{"formula": "BaMg2(PO4)2", "sg": "R-3", "xc": "derived from AFQMC on cohesion (with the RPA's size correction)", "correlation part of the cohesive energy [eV per atom]": 1.90}
{"formula": "CuGaSnS4", "sg": "I-4", "xc": "derived from AFQMC on cohesion (with the RPA's size correction)", "correlation part of the cohesive energy [eV per atom]": 1.73}
{"formula": "HgZnTeS", "sg": "R3m", "xc": "derived from AFQMC on cohesion (with the RPA's size correction)", "correlation part of the cohesive energy [eV per atom]": 1.17}